Simulation summary

crystal & space group & case & expt. & theory & result \\
\hline
ordered WTiSi$_{1.5}$Ge$_{0.5}$ & Pmm2 & ε$_{biax}$ = +2% in the (010) plane & - & PET-OMat-S (machine-learned potential) & average volume per atom 15 Å3/atom \\
antifluorite Mg$_2$Ge & Fm$\bar{3}$m & 1 GPa & Mg2Ge (Fm-3m) at ambient pressure: a = 6.39 Å; Mg2Ge (antifluorite, Fm-3m) at ambient pressure: density 3.08 g/cm³ & DFT (r2SCAN) & unit cell dimension a 6.316 Å; density ρ 3.196 g cm⁻³; avg. NN distance r$_{NN}$ 2.735 Å; shortest center-to-vertex distance in the Mg coordination polyhedron 2.735 Å; d$_{max}$ from Mg to its first coordination shell 2.735 Å; dilatation ΔV/V -1.765 % \\
Ta3NbO10 & Cm & -0.75% biaxial strain in the (100) plane & - & DFT-PBEsol & calculated band-gap energy 2.1 eV \\
cobalt bismuth titanium oxide (CoBi$_2$TiO$_6$) & C2/c & - & - & DFT (r2SCAN) & net spin moment 0.0 μB per atom \\
ordered Zn$_{0.5}$Hg$_{0.5}$Se$_{0.5}$Te$_{0.5}$ & Pmm2 & ε$_{biax}$ = -1% in the (100) plane & - & SevenNet-0 (machine-learned potential) & average volume per atom 30 Å3/atom \\
ordered LuTa$_{0.5}$Nb$_{0.5}$O$_4$ & C2 & - & - & DFT-PBE & reciprocal of the direction-averaged inverse hole effective mass 1.769 m_0 \\
scandium indium gallium nitride (ScInGaN$_3$) & Cm & - & - & LAK & calculated band-gap energy 2.1 eV \\
β-PbF$_2$ & - & - & static permittivity 29.3 (cubic, temperature doubtful, printed as about 20 K) & DFT (r2SCAN) & low-frequency dielectric constant 31 \\